Calculated properties

heavily Sn-doped InAlP₂ (P-4m2) with 6.25% substitution on the Al sublattice (6.8×10²⁰ cm⁻³), chemically ordered alloy, periodic neutral impurities, r2SCAN lattice of the undoped host, spin-orbit coupling neglected
functional: HSE06 on r²SCAN geometries
remark: not checked against measurements
share of the conduction band edge on Sn: 3.4 %
spin splitting of the conduction band edge (minority minus majority): 0.020 eV